transition-state theory with Eckart tunneling on ωB97M-V//ωB97X-D3(BJ) gives the silylation channel of the gas-phase CuI + SiHCl$_3$ reaction leading to Cu(SiCl$_3$) + HI (remark: not checked against measurements) a log₁₀ of the rate coefficient in cm³ molecule⁻¹ s⁻¹ at 100 °C in the high-pressure limit of -25.7, a log₁₀ of the rate coefficient in cm³ molecule⁻¹ s⁻¹ at 200 °C in the high-pressure limit of -23.1, a log₁₀ of the rate coefficient in cm³ molecule⁻¹ s⁻¹ at 300 °C in the high-pressure limit of -21.3 and a log₁₀ of the rate coefficient in cm³ molecule⁻¹ s⁻¹ at 400 °C in the high-pressure limit of -20.1.
transition-state theory with Eckart tunneling on ωB97M-V//ωB97X-D3(BJ) gives the silylation channel of the gas-phase WO$_2$Cl$_2$ + SiH$_2$Cl$_2$ reaction leading to WO$_2$(SiHCl$_2$)Cl + HCl (remark: not checked against measurements) a log₁₀ of the rate coefficient in cm³ molecule⁻¹ s⁻¹ at 100 °C in the high-pressure limit of -39.7, a log₁₀ of the rate coefficient in cm³ molecule⁻¹ s⁻¹ at 200 °C in the high-pressure limit of -34.4, a log₁₀ of the rate coefficient in cm³ molecule⁻¹ s⁻¹ at 300 °C in the high-pressure limit of -31.0 and a log₁₀ of the rate coefficient in cm³ molecule⁻¹ s⁻¹ at 400 °C in the high-pressure limit of -28.5.